Computed values

| crystal | system | theory | remark | average Zr bond length [angstrom] | minimum bond length around Zr [angstrom] | effective coordination number (ECN) of zirconium | maximum zirconium offset with respect to its site in the ideal structure [angstrom] | maximum oxygen offset with respect to its site in the ideal structure [angstrom] |
|---|---|---|---|---|---|---|---|---|
| (Ba, Zr) co-substituted perovskite CaTiO<sub>3</sub> (2 Ba on Ca sites and 2 Zr on Ti sites per 8 formula units) | one SQS realization, σ = 0, space group Cc | r2SCAN+rVV10 | not checked against measurements | 2.075 | 2.023 | 5.9 | 0.12 | 0.57 |